Computed values

[WC] BaCaF₄ (barium calcium fluoride) in #123: calculated direct band gap = 6.557 eV
[PBE+U] Ba2SnTiO6 in P4mm: calculated direct band gap = 2.636 eV
[GW (G0W0 from PBE)] AlAsAuCl in #160: calculated direct band gap = 1.830 eV
[PBEsol] Sr₃GaNbO₇ (strontium gallium niobium oxide) in #107, +1% isotropic strain within the (001) plane: calculated direct band gap = 0.919 eV
[PBE0@PBE] BrClK₂O₆ in #8: calculated direct band gap = 6.116 eV
[PBE] delafossite CuTaN2 in R-3m: calculated direct band gap = 0.850 eV
[HSE06] ThTi2O6 in C2/c, +1% uniaxial strain along [010]: calculated direct band gap = 5.069 eV
[HSE06] CdZnTe₂ (cadmium zinc telluride) in #156, +1.5% isotropic strain within the (0001) plane: calculated direct band gap = 1.659 eV